Task: estimate the PBEsol result for Zn3SiAl (space group P63mc, hexagonal).
Answer: K0 85 GPa

Q: What does HSE06 give for LaAcCs2S4 (space group P2/m, monoclinic)?
A: The ΔEf is -2.07 eV/atom.

Task: estimate the mTASK result for Al2In2N3As (space group Pmm2, orthorhombic) (on the lattice of Ga2Al2N3As).
Answer: density of electronic states g(E) within roughly 0.2 eV on either side of the Fermi level 0.056 states/eV per atom

Q: What does r2SCAN give for La2S2Te (space group Immm, orthorhombic)?
A: The V/N is 36.2 Å³ per atom.

Q: What does PBEsol give for PdLaAs (space group P63/mmc, hexagonal) (remark: without LO-TO splitting)?
A: The ω_max(Γ) is 211 cm^-1.

Q: What does PBEsol give for Ba3Be3AsP2H3 (space group R3)?
A: The V/N is 17.0 Å³ per atom.

Task: estimate the HSE06 result for La2AlSi (space group Amm2) (remark: doubtful: it includes the strain energy of another functional's geometry).
Answer: ΔEf -0.70 eV/atom

Task: estimate the PET-MAD-S 1.6 (machine-learned potential) result for CuCdMg (space group P4/nmm, tetragonal) (remark: without LO-TO splitting).
Answer: ω_max(Γ) 254 cm^-1